amorphous InGaZnO$_{4}$ with a low mass density of 5.24 g cm⁻³, O atom (bonded to 2 In, 1 Ga and 1 Zn; 2.82 Å from the defect) at interstitial H (charge -1; as a hydroxyl; nearest metals In at 2.6 Å, In at 2.6 Å, Ga at 2.7 Å, Ga at 2.8 Å and In at 2.8 Å) / LAK on r2SCAN geometries (remark: such values missed their lab check; a learned potential made the glass; metals trap two of the electrons, and in HSE06 such forms are almost never as stable as charge +1) / NQCC C_Q for ¹⁷O: -1.82 MHz